optB88-vdW//rev-vdW-DF2 predicts that the reaction SiH4* + Cl* → SiH3* + HCl* on Mo/Si-terminated tetragonal MoSi2(110) (remark: the same calculation in rev-vdW-DF2 missed its lab check; the top lies below the separated reactants or products) has an activation barrier from the separately adsorbed reactants of 1.15 eV. scalar-relativistic ωB97M-V gives the He–Ir pair (neutral atoms, isolated) (lowest electronic state found, relative to the separate atoms) (remark: not checked against measurements) an interaction energy (0.1 Å apart) of 9431.1 eV, an interaction energy (0.125 Å apart) of 6433.6 eV, an interaction energy (0.15 Å apart) of 4584.1 eV, an interaction energy (0.2 Å apart) of 2534.9 eV, an interaction energy (0.25 Å apart) of 1543.3 eV and an interaction energy (0.3 Å apart) of 1011.8 eV.